{"formula": "Ga(OH)2⁺ formation via neutral loss of OH from Ga(OH)3⁺ in the gas phase", "xc": "ωB97M-V//ωB97X-D3(BJ)", "remark": "not checked against measurements", "dissociation energy at 0 K [eV]": 1.16}
{"formula": "fluorinated α-Al2O3(0001), with 15.3 bridging F per nm²", "case": "recoil ejection of O from the surface, kick along the outward normal to the O atom, which has 4 O-Al bonds to the surface and lies 2.07 Å below the highest atom, 1.37 nm² cell at 0 K, one trajectory after a recoil of 23.24 eV", "xc": "r2SCAN molecular dynamics", "highest force resisting the escape of O from the surface [eV/Å]": 15.94, "height of the O atom above its initial position when the force peaks [Å]": 1.15, "polar emission angle as the O comes clear of the surface [deg]": 1, "E_kin,∥(O) on clearing the surface [eV]": 0.00, "kinetic energy of the substrate when O clears the surface [eV]": 4.64, "maximum displacement magnitude among slab atoms when the O recoil has just cleared the surface [Å]": 1.17}
{"formula": "gaseous SiH(OEt)2", "case": "name: diethoxohydridosilicon", "xc": "CCSD(T)//ωB97X-D3(BJ)", "remark": "not checked against measurements", "vertical ionisation energy (VIE) [eV]": 7.50, "adiabatic ionisation energy [eV]": 6.14, "E(neutral) − E(anion) with both at the neutral equilibrium geometry [eV]": 0.45, "electron affinity E(optimized neutral) − E(optimized anion) [eV]": 1.35, "VDE (anion) [eV]": 2.09}
{"formula": "amorphous SiO2 surface at a coverage of 4.1 F atoms per nm²", "case": "surface O atom (bonded to Si, and to C of the adsorbate; 1.1 Å below the adsorbate-free surface's top heavy atom) beside reacted MeCHO (inserted into a surface Si-O bond), 0.69 nm⁻² coverage", "xc": "r2SCAN ΔSCF on r2SCAN+rVV10 geometries", "remark": "its lab check passed, but had no case like this; one small patch, and a learned potential made the glass; the surface is metastable, as it has a lower form; other products may be lower", "EB(O 1s) (adsorbate-free surface E_vac = 0, calibrated to one experimental line) [eV]": 538.52, "EB(O 1s) − EB(substrate O 1s) [eV]": -0.28, "initial-state contribution to the O 1s core-level shift relative to the substrate peak [eV]": -0.31, "O 1s core-level shift from the substrate line (final-state part only) [eV]": 0.03}